Simulation summary

Compound & Space group & Method & Calculated electronic band gap [eV] & lab value \\
\hline
GeAs$_{2}$S$_{4}$ & R$\bar{3}$m, No. 166 & HSE06+D3 & 1.1 & - \\
CuGaSe$_{2}$ & P$\bar{4}$m2, No. 115 & HSE06 & 0.9 & CuGaSe2 (chalcopyrite, I-42d): band gap 1.63 eV (298 K, one of two listed values) \\